Relaxed structures from a DFT study of interstitial O near the interface of Al2O3 on GaN(0001)

They can include metastable forms and reference structures, such as a clean host or a free molecule. Learned potentials proposed many of the starting structures, and made any amorphous part.

A periodic cell (Al104Ga150H8N150O159, charge -2), relaxed in HSE06:
571
Lattice="11.037 11.47 0 -11.92 11.47 0 -0.3313 -0.3754 23.6772" pbc="T T T"
N -3.607 5.505 0.046
N 0.803 10.092 0.038
N -6.32 14.709 0.025
N 0.355 21.569 0.023
N 2.541 4.007 0.051
N -0.512 4.79 0.1
N -4.501 8.567 0.147
N -3.166 13.925 0.148
N 8.306 13.933 0.128
N 2.092 15.486 0.066
N -4.044 16.961 0.104
N 0.344 1.695 0.192
N 4.73 6.28 0.229
N 6.96 8.558 0.186
N -7.557 9.378 0.186
N 3.899 9.378 0.185
N -5.37 11.647 0.245
N -0.097 13.165 0.207
N -0.943 16.249 0.188
N 4.317 17.75 0.178
N -1.864 19.297 0.238
N 1.687 7.071 0.26
N -1.425 7.84 0.286
N -2.31 10.902 0.27
N 9.169 10.894 0.283
N 6.099 11.65 0.251
N 1.253 18.539 0.254
Ga -8.927 10.641 0.716
Ga 2.55 10.638 0.739
Ga -6.752 12.96 0.675
Ga 4.722 12.961 0.675
Ga -9.752 13.675 0.684
Ga 1.726 13.677 0.699
Ga -4.562 15.203 0.703
Ga 6.92 15.215 0.675
Ga 3.876 15.95 0.746
Ga -0.992 3.02 0.763
Ga 1.238 5.243 0.78
Ga -1.885 6.007 0.787
Ga -4.909 6.763 0.767
Ga 3.478 7.594 0.838
Ga 0.349 8.364 0.831
Ga -5.797 9.836 0.827
Ga 5.664 9.831 0.832
Ga -0.502 11.341 0.797
Ga -1.44 14.474 0.805
Ga -7.6 15.941 0.759
Ga 0.808 16.721 0.818
Ga -2.332 17.487 0.815
Ga -5.366 18.219 0.787
Ga 3.048 19.061 0.814
Ga -0.104 19.833 0.804
Ga -0.946 22.814 0.791
Ga -2.78 9.097 0.873
Ga 8.7 9.076 0.863
Ga -3.611 12.201 0.859
Ga 7.867 12.199 0.851
N 2.116 2.208 2.664
N -0.972 2.979 2.719
N 4.306 4.492 2.73
N 1.232 5.267 2.732
N -1.859 6.02 2.745
N -4.941 6.794 2.73
N -8.935 10.628 2.692
N 2.543 10.632 2.712
N -0.519 11.378 2.743
N -6.732 12.91 2.674
N 4.746 12.92 2.671
N 1.676 13.681 2.676
N -4.517 15.198 2.705
N 6.958 15.204 2.678
N 3.869 15.968 2.713
N -0.962 22.849 2.736
N 6.532 6.789 2.752
N 3.434 7.576 2.776
N 0.357 8.336 2.77
N -2.748 9.097 2.801
N 8.731 9.091 2.797
N -5.823 9.858 2.765
N 5.647 9.86 2.773
N -3.625 12.161 2.789
N 7.851 12.164 2.781
N -1.411 14.443 2.75
N 0.799 16.739 2.757
N -2.298 17.494 2.767
N 3 19.041 2.753
N -0.086 19.804 2.751
Ga -8.487 12.409 3.335
Ga 2.993 12.413 3.346
Ga -6.28 14.687 3.337
Ga 5.201 14.692 3.333
Ga 0.359 1.701 3.35
Ga 2.549 3.979 3.359
Ga -0.53 4.755 3.38
Ga -3.631 5.504 3.354
Ga 4.762 6.278 3.361
Ga 1.673 7.046 3.394
Ga -1.416 7.807 3.385
Ga -4.514 8.573 3.402
Ga 6.962 8.572 3.4
Ga -7.607 9.365 3.362
Ga 3.869 9.367 3.382
Ga 0.801 10.116 3.404
Ga -2.291 10.886 3.402
Ga 9.184 10.882 3.39
Ga -5.408 11.658 3.37
Ga 6.069 11.66 3.368
Ga -0.079 13.169 3.368
Ga -3.19 13.954 3.385
Ga 8.29 13.958 3.365
Ga 2.115 15.451 3.368
Ga -0.97 16.227 3.394
Ga -4.074 16.973 3.368
Ga 4.326 17.751 3.353
Ga 1.235 18.525 3.39
Ga -1.855 19.28 3.392
Ga 0.358 21.584 3.387
N 0.346 1.691 5.311
N 2.536 3.982 5.32
N -0.535 4.749 5.336
N -3.628 5.517 5.309
N 4.756 6.29 5.317
N 1.662 7.04 5.345
N -1.414 7.807 5.338
N -4.508 8.587 5.345
N 6.967 8.588 5.347
N -7.611 9.356 5.316
N 3.865 9.358 5.333
N 0.786 10.105 5.35
N -2.289 10.879 5.35
N 9.184 10.878 5.34
N -5.399 11.65 5.32
N 6.076 11.653 5.319
N -8.498 12.404 5.297
N 2.982 12.408 5.308
N -0.089 13.161 5.326
N -3.176 13.937 5.339
N 8.299 13.94 5.324
N -6.278 14.693 5.3
N 5.201 14.697 5.296
N 2.101 15.453 5.326
N -0.973 16.219 5.347
N -4.069 16.986 5.322
N 4.32 17.761 5.31
N 1.224 18.514 5.339
N -1.855 19.278 5.342
N 0.343 21.573 5.334
Ga 4.313 4.499 5.925
Ga -4.946 6.795 5.949
Ga -8.046 7.567 5.95
Ga -6.735 12.916 5.944
Ga 4.745 12.918 5.95
Ga 6.966 15.209 5.949
Ga 3.873 15.972 5.931
Ga -0.089 -0.088 5.984
Ga 2.102 2.199 5.969
Ga -0.969 2.962 5.972
Ga 1.224 5.259 5.989
Ga -1.866 6.024 5.963
Ga 6.529 6.795 5.952
Ga 3.431 7.566 5.956
Ga 0.345 8.32 5.99
Ga -2.73 9.09 5.976
Ga 8.744 9.089 5.975
Ga -5.843 9.867 5.954
Ga 5.635 9.868 5.961
Ga -8.935 10.626 5.965
Ga 2.545 10.63 5.982
Ga -0.526 11.386 6
Ga -3.628 12.148 5.965
Ga 7.849 12.149 5.959
Ga 1.664 13.673 5.986
Ga -1.407 14.432 5.985
Ga -4.513 15.206 5.956
Ga 0.785 16.732 5.991
Ga -2.307 17.493 5.971
Ga -0.095 19.79 5.987
N 2.089 2.195 7.929
N -0.964 2.949 7.932
N -4.068 3.74 7.899
N 4.307 4.508 7.868
N -1.873 6.019 7.913
N -4.939 6.812 7.893
N 6.533 6.809 7.896
N -8.055 7.569 7.899
N 3.423 7.571 7.906
N 0.346 8.31 7.944
N -2.714 9.087 7.926
N -5.849 9.875 7.898
N 5.627 9.877 7.907
N -8.951 10.621 7.911
N 2.53 10.628 7.93
N -12.001 11.366 7.94
N -3.625 12.135 7.914
N 7.849 12.134 7.912
N -6.75 12.915 7.889
N 4.729 12.92 7.895
N 1.651 13.673 7.945
N -1.4 14.42 7.941
N -4.509 15.205 7.905
N 3.865 15.983 7.874
N -2.312 17.486 7.918
N -0.096 19.776 7.938
N -3.163 20.553 7.923
N 1.213 5.258 7.959
N -0.516 11.374 7.955
N 0.773 16.728 7.959
Ga -2.746 2.448 8.533
Ga 2.567 3.973 8.538
Ga -6.711 6.3 8.493
Ga 4.762 6.294 8.497
Ga -4.502 8.615 8.518
Ga 6.97 8.609 8.522
Ga -7.618 9.36 8.534
Ga 3.86 9.36 8.549
Ga -5.409 11.666 8.543
Ga -3.179 13.919 8.541
Ga -6.292 14.701 8.499
Ga 5.188 14.705 8.5
Ga 0.339 1.66 8.619
Ga -0.578 4.745 8.576
Ga -3.637 5.529 8.558
Ga 1.676 7.054 8.583
Ga -1.414 7.785 8.59
Ga -10.692 10.076 8.608
Ga 0.787 10.081 8.622
Ga -2.284 10.876 8.584
Ga 9.188 10.867 8.58
Ga 6.065 11.667 8.553
Ga -8.504 12.392 8.569
Ga 2.975 12.402 8.589
Ga -0.098 13.139 8.645
Ga 2.122 15.453 8.559
Ga -1.015 16.214 8.589
Ga -4.079 16.997 8.557
Ga 1.232 18.519 8.582
Ga -1.858 19.254 8.588
N -6.695 6.322 10.415
N 4.769 6.306 10.421
N -4.493 8.669 10.448
N -6.302 14.718 10.422
N 5.181 14.73 10.422
N -2.746 2.451 10.467
N 2.592 3.967 10.495
N -0.61 4.739 10.546
N -3.666 5.536 10.52
N -1.412 7.749 10.541
N 6.969 8.654 10.451
N -7.63 9.373 10.47
N 3.844 9.371 10.487
N -2.261 10.881 10.528
N 9.204 10.864 10.525
N -5.433 11.711 10.481
N 6.036 11.713 10.496
N -8.532 12.381 10.518
N 2.946 12.4 10.539
N -3.175 13.92 10.472
N 2.147 15.455 10.521
N -4.109 17.002 10.512
N -1.854 19.22 10.532
N 0.328 1.62 10.611
N 1.698 7.025 10.565
N -10.683 10.009 10.566
N 0.795 10.014 10.583
N -0.106 13.104 10.637
N -1.044 16.206 10.555
N 1.256 18.49 10.562
Ga -4.094 3.719 11.038
Ga 1.219 5.21 11
Ga -4.531 15.185 11.029
Ga -1.011 2.923 11.136
Ga 4.367 4.544 11.082
Ga -4.966 6.876 11.08
Ga 6.502 6.858 11.079
Ga -7.992 7.588 11.084
Ga 3.492 7.584 11.108
Ga -2.707 9.108 11.101
Ga 8.75 9.083 11.111
Ga -5.855 9.926 11.063
Ga 5.623 9.917 11.076
Ga -6.777 12.972 11.134
Ga 3.928 16.03 11.075
Ga 0.767 16.686 11.053
Ga 2.11 2.198 11.173
Ga -8.951 10.602 11.206
Ga 2.529 10.615 11.213
Ga -3.644 12.142 11.166
Ga 7.832 12.133 11.161
Ga 4.7 12.993 11.155
Ga 1.669 13.688 11.221
Ga -1.452 14.401 11.183
Ga -1.946 6.019 11.282
Ga 0.336 8.231 11.262
Ga -12 11.248 11.29
Ga -0.513 11.269 11.312
Ga -2.381 17.485 11.274
Ga -0.106 19.696 11.256
H -3.628 12.077 12.702
H 7.868 12.092 12.697
O 1.081 5.02 12.824
O 6.537 7.328 12.848
O -4.879 7.41 12.839
O -4.628 14.82 12.829
O -7.581 7.53 12.879
O 3.9 7.512 12.907
O -2.392 8.962 12.926
O -6.169 10.024 12.871
O 5.329 10.008 12.885
O -7.131 13.325 12.912
O 4.347 13.42 12.919
O 6.858 14.853 12.856
O -7.18 16.204 12.943
O 4.306 16.264 12.923
O 0.574 16.523 12.883
O -2.926 20.357 12.925
O 1.815 2.434 13
O 1.37 13.957 13.04
O -1.095 3.011 13.068
O -2.434 6.14 13.142
O -0.246 10.707 13.106
O -8.96 10.798 13.086
O 2.536 10.852 13.087
O -1.556 14.492 13.108
O -2.84 17.567 13.111
O -0.217 19.318 13.142
O -0.715 22.128 13.082
O 0.231 7.839 13.161
Al -3.323 7.68 13.684
Al -6.342 14.705 13.724
Al 5.136 14.788 13.736
Al -3.849 19.031 13.725
Al 0.508 3.58 13.775
Al -6.177 8.417 13.807
Al -2.772 2.929 13.871
Al 4.084 6.083 13.931
Al 0.855 6.369 13.936
Al 5.306 8.396 13.869
Al -7.351 10.933 13.948
Al 4.146 10.92 13.928
Al -3.263 14.372 13.916
Al 0.018 15.099 13.875
Al 3.583 17.575 13.916
Al 0.346 17.863 14.012
Al -1.407 20.636 14.026
Al -0.908 9.206 14.091
Al -10.386 11.043 14.339
Al 1.112 11.129 14.341
Al -9.117 13.767 14.477
Al 2.368 13.867 14.517
O 2.455 6.167 14.726
O -3.269 12.773 14.734
O 8.184 12.82 14.706
O -0.262 5.224 14.833
O 6.925 8.619 14.845
O 1.985 17.69 14.756
Al -2.116 5.749 14.932
O -4.508 8.644 14.859
Al -2.507 17.179 14.89
O -7.215 9.444 14.969
O 4.206 9.46 14.95
O -6.39 11.945 15.024
O 5.069 11.98 14.998
O -7.817 14.885 14.977
O 3.666 15.043 14.994
O -0.711 16.747 14.991
O -2.197 19.131 14.999
O -6.387 6.88 15.054
O -1.846 7.63 15.113
O -5.194 14.416 15.123
O 0.404 0.739 15.172
O -2.525 4.044 15.163
O 5.061 6.846 15.16
O 0.688 9.588 15.236
O -2.042 10.248 15.23
O 9.395 10.276 15.168
O -8.87 12.134 15.192
O -0.052 12.221 15.234
O 2.589 12.214 15.204
O 6.203 14.483 15.202
O -2.939 15.494 15.19
O 1.358 3.086 15.311
Al 9.682 11.997 15.336
O 0.218 21.015 15.269
Al -1.806 11.977 15.423
O 0.924 14.57 15.356
O -4.324 17.507 15.413
Al -4.894 12.639 15.587
Al 6.559 12.69 15.568
O -3.942 5.97 15.682
Al 7.867 9.729 15.844
Al -3.517 9.654 15.96
Al -4.977 7.344 16.126
Al -4.498 15.754 16.197
Al -4.028 4.247 16.274
Al 6.561 7.267 16.323
Al 2.489 6.535 16.455
O 7.221 11.174 16.513
Al -7.423 12.315 16.52
Al 4.038 12.357 16.488
Al 1.973 18.005 16.495
Al 0.609 1.981 16.62
Al -0.087 5.146 16.635
Al 4.055 9.256 16.647
O -4.199 11.119 16.584
Al 0.135 13.474 16.636
O -1.194 1.57 16.75
Al -7.38 9.19 16.66
Al -7.715 15.343 16.682
Al 3.866 15.449 16.716
O 0.765 6.667 16.762
O -8.821 8.231 16.844
O 2.632 8.241 16.836
O 0.273 18.239 16.848
Al -2.286 19.291 16.767
O -1.705 5.823 16.945
Al 0.948 8.961 16.871
O -1.659 12.956 16.873
Al 0.508 20.393 16.92
O 8.051 8.455 17.019
Al -1.89 7.605 17.066
O -3.524 8.286 17.095
Al -0.708 16.767 17.105
O -2.305 17.558 17.061
O -5.777 12.924 17.188
O 5.692 12.964 17.186
O -6.109 15.805 17.154
O 5.378 8.335 17.294
O 3.359 13.863 17.299
O 3.149 5.184 17.369
O -6.131 8.078 17.354
O -8.174 13.778 17.363
O -0.509 15.029 17.42
O 5.456 16.001 17.352
O 2.745 16.708 17.397
O 0.132 3.64 17.494
O -0.75 8.911 17.454
O -7.471 10.765 17.476
O 3.935 10.831 17.459
O -1.181 20.377 17.544
O -3.512 15.477 17.728
O -2.982 3.838 17.76
Al -1.979 2.444 18.022
Al -2.397 14.132 17.992
O -5.111 17.895 17.994
Al -4.748 11.907 18.089
Al 6.662 11.861 18.052
O -10.568 12.792 18.092
O 1.037 12.924 18.138
O -9.919 9.827 18.469
O 1.519 9.84 18.456
Al -3.46 17.365 18.595
Al -2.394 5.34 18.708
O 8.034 12.64 18.739
O -3.439 12.788 18.764
Al 5.303 7.599 18.893
Al -5.953 16.28 18.911
O -1.805 7.142 18.989
Al 2.895 13.808 19
O -0.738 16.664 19.04
Al -6.39 7.704 19.067
Al -1.155 9.441 19.105
Al -8.414 13.862 19.129
Al -10.443 11.418 19.167
Al 1.113 11.473 19.177
Al 5.461 16.112 19.176
Al -1.761 20.693 19.233
Al 0.354 3.428 19.341
O -2.773 10.176 19.346
Al 4.068 10.618 19.345
O -5.536 10.847 19.259
O 5.864 10.876 19.265
O -0.626 11.14 19.31
Al -0.069 15.004 19.304
O 2.201 3.658 19.406
Al 2.932 5.35 19.372
O -6.8 6.024 19.401
O 4.61 6.033 19.36
O 1.634 6.645 19.413
O 3.788 8.785 19.404
O 8.614 10.169 19.449
Al -7.353 10.687 19.359
O 1.754 15.174 19.364
Al 2.501 16.846 19.377
O -2.345 18.78 19.355
O -1.113 22.429 19.392
O -0.939 2.202 19.455
O -0.755 4.929 19.481
O -7.684 8.861 19.457
O -1.396 13.841 19.492
O 1.345 18.212 19.462
Al 1.984 8.441 19.621
O -8.495 12.1 19.6
O 2.935 12.074 19.6
O -3.938 5.187 19.711
Al 9.401 11.958 19.686
Al -2.045 12.131 19.65
O 4.411 14.739 19.685
O -6.974 14.852 19.656
Al 1.545 19.971 19.669
Al -0.216 6.677 19.813
O -4.963 8.132 19.938
Al -4.336 9.723 19.855
O -4.432 16.541 19.898
Al -0.617 18.192 19.855
O 6.456 8.2 20.038
Al 7.034 9.794 19.964
O 0.09 8.523 20.062
O -0.295 19.983 20.133
O -10.315 11.207 21.119
O 1.141 11.182 21.138
O 0.546 3.587 21.299
O 3.023 5.191 21.313
O 3.96 10.62 21.325
O -7.46 10.655 21.335
O 0.098 15.147 21.281
O 2.626 16.63 21.308
O -2.565 12.144 21.404
O 8.883 12.125 21.428
O -5.172 13.563 21.413
O 6.3 13.573 21.375
O 2.031 8.631 21.452
O -9.408 8.697 21.49
O -8.452 13.797 21.48
O 2.967 13.765 21.54
Al -6.616 14.497 21.529
O -1.151 17.698 21.539
O -2.513 3.861 21.59
Al -3.871 5.134 21.649
O -0.691 6.328 21.556
O -4.205 9.777 21.628
Al -8.728 11.948 21.636
Al 4.81 14.428 21.562
O 5.371 16.256 21.557
O -3.45 6.926 21.726
O -6.625 7.656 21.748
O 7.196 9.815 21.727
Al 2.719 11.927 21.667
O -2.924 15.316 21.672
O -6.155 16.261 21.737
Al -4.353 16.57 21.712
O -1.917 20.724 21.722
Al 0.043 21.082 21.742
Al 2.253 3.661 21.819
O 4.817 7.638 21.815
O -1.437 9.277 21.751
Al 0.488 9.588 21.753
Al 1.799 15.136 21.836
O -3.957 18.376 21.784
Al -0.855 4.515 21.87
Al -4.826 8.09 21.877
Al 6.605 8.084 21.917
Al -3.554 13.62 21.934
Al 7.913 13.614 21.919
Al 4.454 5.913 22.04
Al -7.782 9.034 22.002
Al 3.659 8.993 21.987
Al -1.299 15.951 22.006
Al 4.053 17.384 21.995
Al -1.842 7.539 22.136
Al -2.685 10.511 22.118
Al 8.765 10.485 22.137
Al -2.319 18.957 22.055
H -0.011 1.301 22.851
H 1.365 6.731 22.919
H 5.811 11.231 22.91
H -5.666 11.252 22.902
H -0.463 12.772 22.866
H 0.926 18.176 22.913
N -8.817 12.001 23.629
N 2.654 11.996 23.653
N 4.823 14.344 23.662
